Calculated properties

With r2SCAN, we obtain for orthorhombic Ba3GeO4 (Pnma) a K0 of 68 GPa.